Calculated properties

| Formula | Space group | Functional | Remark | Result |
|---|---|---|---|---|
| hexagonal titanium monoxide | No. 189 | RPBE//rev-vdW-DF2 | not checked against measurements | harmonic enthalpy of formation at 298 K (from solid Ti and O2 gas at 1 bar) -2.342 eV/atom |
| B2 RhZn | - | r2SCAN+rVV10//rev-vdW-DF2 | not checked against measurements | harmonic enthalpy of formation at 298 K -0.432 eV/atom |